[DFT-PBE] rutile-type silicon dioxide: relative energy E_rel (reference: P6422 structure) = 183.5 meV per atom